GGA-PBEsol run on (11-20) rhombohedral FeCoSi4 surface (space group R-3m), 5.7 Å film (remark: doubtful) finished: density of states N(E) averaged over approximately E_F ± 0.2 eV = 0.554 states/eV per atom
GGA-PBEsol run on W2CSi (space group P-6m2) finished: density of states N(E) averaged over approximately E_F ± 0.2 eV = 0.324 states/eV per atom, average electron speed at the Fermi level = 4.887 10⁵ m/s, polycrystalline shear modulus in the Voigt-Reuss-Hill approximation = 178.2 GPa, VRH Young's modulus = 446.4 GPa, C11 = 463.2 GPa, C12 = 189.3 GPa
GGA-PBE run on (11-20) rhombohedral FePtSi4 surface (space group R-3m), 5.7 Å film (remark: doubtful) finished: density of states N(E) averaged over approximately E_F ± 0.2 eV = 0.453 states/eV per atom
BLYP run on CoCu2, (001) film, about 11 Å thick finished: density of states N(E) averaged over approximately E_F ± 0.2 eV = 0.896 states/eV per atom, spin polarization near E_F = -62.85 %, largest local magnetic moment (spin contribution) = 1.526 μ_B
r²SCAN run on (100) orthorhombic TaWN2 surface (space group Imm2), 4.4 Å film finished: density of states N(E) averaged over approximately E_F ± 0.2 eV = 0.836 states/eV per atom
GGA-PBEsol run on (001) monoclinic WMoC surface (space group P2_1/c), 12.1 Å film finished: density of states N(E) averaged over approximately E_F ± 0.2 eV = 0.578 states/eV per atom
GGA-PBE run on (010) orthorhombic TaW surface (space group Imma), 6.8 Å film finished: density of states N(E) averaged over approximately E_F ± 0.2 eV = 0.970 states/eV per atom
DFT-LDA run on (001) fcc lanthanum metal surface, 20.6 Å film finished: density of states N(E) averaged over approximately E_F ± 0.2 eV = 1.659 states/eV per atom